Simulation summary

r²SCAN+D3(BJ) gives a sheet of InGaSe2 in R3m (1 layer) (remark: doubtful) an ionization energy of 6.1 eV.